First-principles data

| Compound | Symmetry | System | Theory | Remark | Initial-state Y 3d binding-energy shift from the perfect crystal (mean over 2 atoms 2.9 Å from the defect's centre) [eV] | Initial-state Y 3d binding-energy shift from the perfect crystal (one atom 3.9 Å from the defect's centre) [eV] | Initial-state Y 3d binding-energy shift from the perfect crystal (one atom 4.2 Å from the defect's centre) [eV] | Initial-state Y 3d binding-energy shift from the perfect crystal (one atom 4.6 Å from the defect's centre) [eV] |
|---|---|---|---|---|---|---|---|---|
| cubic Y2O3 | Ia-3 | Al on Y's site next to Hf on Y's site, charge +1, on the Y site with 6 O at 2.25 to 2.33 Å and the Y site with 6 O at 2.28 Å | r2SCAN | such values missed their lab check, which had only other elements | 0.41 | 0.60 | 0.43 | 0.35 |